Calculated properties

| crystal | system | functional | remark | result |
|---|---|---|---|---|
| amorphous InGaZnO4 surface with 6.9 OH groups per square nanometer | reaction O-H* + Si2H6 → O-SiH3* + SiH4 (first ligand exchange), periodic cell with a 1.16 nm² cross section | HSE06-D3(BJ)//r²SCAN+rVV10 | not checked against measurements; one patch of a glass that a learned potential made | adsorption energy before reaction (negative if bound) -0.63 eV; reaction energy (from the separated reactants to the separated products) -1.06 eV; reaction energy (from the separated reactants to the separated products, at the best site found) -1.17 eV; reaction energy (from the separated reactants to the adsorbed products, before desorption) -1.49 eV; desorption energy of the gaseous product 0.43 eV |
| α-cristobalite SiO2(101) with 4.9 single silanols per nm² | reaction O-SiHCl2* + NH3 → O-SiCl2(NH2)* + H2 (co-reactant's ligand exchange; following O-H* + SiHCl3 → O-SiHCl2* + HCl; the grafted Si is bonded to one O of the surface), 1.63 nm² cell | RPBE//r²SCAN+rVV10 | not checked against measurements | adsorption energy before reaction (negative if bound) -0.10 eV; reaction energy (from the separated reactants to the separated products) -0.48 eV; reaction energy (from the separated reactants to the separated products, at the best site found) -0.57 eV; reaction energy (from the separated reactants to the adsorbed products, before desorption) -0.36 eV; desorption energy of the gaseous product -0.12 eV |
| five-coordinate site of α-AlF3(01-12) | ligand transfer F* + BCl3 → Cl* + BFCl2, which hands Cl to a top Al atom (originally bonded to 5 F; already with 1 Cl in place of as many F), lateral cell area of 1.92 nm² | ωB97M-V//r²SCAN+rVV10 | not checked against measurements; other bonds change too | adsorption energy before reaction (negative if bound) -0.86 eV |
| H-covered Si(001)-2×1 with unrebonded SB steps | reaction SnH4(g) + H* → SnH3* + H2(g) (exchange with a surface group; the molecule's Sn atom gives one of its own H atoms to the leaving group, and takes the surface's) at a surface Si atom at a step's edge, 4.73 nm² cell | HSE06-D3(BJ)//r²SCAN+rVV10 | not checked against measurements | adsorption energy before reaction (negative if bound) -0.35 eV; reaction energy (from the separated reactants to the separated products) -0.50 eV; reaction energy (from the separated reactants to the adsorbed products, before desorption) -0.57 eV; desorption energy of the gaseous product 0.08 eV |